Hf2MnB2 (P4/mbm), (101) surface, 7.3 Å film by r2SCAN → surface energy γ 3.02 J/m^2
tetragonal Mg1 Pd4 Pt4 (I4/mmm, #139) by MACE-MPA-0 (machine-learned potential) → C44 96.79 GPa, Poisson's ratio (Voigt–Reuss–Hill average) 0.343, polycrystalline longitudinal sound velocity 4.205 km/s, transverse acoustic velocity v_T in polycrystalline form 2.053 km/s, θ_D from the mean sound velocity 275.5 K
Ir8Mg5CdSi2 (Amm2) by r²SCAN-L → density of states within about 0.4 eV of the Fermi energy 0.359 states/eV per atom
tetragonal Al3 Fe1 Mn2 (P4/mmm, #123), (101) surface, 5.4 Å film by HSE06 (remark: doubtful) → E_vac − E_F 3.84 eV
monoclinic Mo5 V2 (C2/m, #12) by HSE06 → calculated band-gap energy 0.00 eV
BaCdO2 (Pnma), (001) surface, 6.0 Å film by HSE03 → ionisation energy 5.75 eV
Mg3MoO6 (R3), Au substituting for Mg (site 2 of 3), 16.7% Au by r2SCAN → net spin magnetisation per cell 1 μB, maximum site-projected spin moment 0.398 μB
Ca4Mg (I4/m) by MVS → density of states within about 0.2 eV of the Fermi energy 0.948 states/eV per atom
hexagonal Pt6 V1 W1 (P-6m2, #187), neutral hydrogen interstitial (H_i), 24-atom cell by r2SCAN → maximum host-atom displacement Δr_max 0.091 Å
FePdNi (I4mm), neutral Fe vacancy, 27-atom cell by PBEsol+DMFT → highest long-lived on-site d-electron moment in the paramagnetic (PM) phase 2.764 μB, maximum instantaneous local moment of a d shell 2.914 μB
tetragonal Ce1 Cl1 Te1 (P4/nmm, #129) by GAM → density of states within about 0.4 eV of the Fermi energy 2.339 states/eV per atom, spin polarization near the Fermi level 96.11 %, maximum site-projected spin moment 1.104 μB
tetragonal Hf1 Ni4 P2 (P42/mnm, #136) by HSE06 (remark: doubtful: it includes the strain energy of another functional's geometry) → formation energy from the elements -0.81 eV/atom